Computed values

Within BEEF-vdW, Ti9Sc2Al25 in Immm, no. 71 (middle dopant pair) (remark: doubtful: it includes the strain energy of another functional's geometry) is found to have a defect–defect interaction energy (negative if attractive) of -0.312 eV.